First-principles data

amorphous InGaZnO4 slab bearing 6.9 OH per square nanometer of surface, gain peak (mostly the O-H stretch of hydrogen-bonded OH bonded to Ga and In; the lower in wavenumber of 2 such) in the infrared difference spectrum (after less before, reacting groups only, field normal to the surface, 20 cm-1 line width) of the step O-H* + O-WF5* → (O)2WF4* + HF (earlier: WF6 binds at O-H and loses F as HF), supercell cross-section 1.2 nm² / r2SCAN+rVV10 (remark: not checked against measurements; one small patch, and a learned potential made the glass; the product may have lower forms) / height-matched single-line IR intensity gained per simulation cell: 18 km/mol
θ-aluminum oxide, N_O center, 4-coordinate O site, mean O–Al bond length 1.93 Å, spin-only moments 1 μB (charge 0) and 0 μB (charge -1), charge 0 in a higher-lying local minimum / HSE06 (remark: the carrier changes its orbital on the way; from an extrapolated curve; such barriers missed their lab check, and real ones can be far lower) / hole capture barrier Eb (classical, CCD, initial charge state q = -1): 0.03 eV